Simulation summary

Calculations on InGa2Al3P6 (P31m) with PET-MAD-S 1.6 (machine-learned potential) yield a bulk modulus of 78 GPa.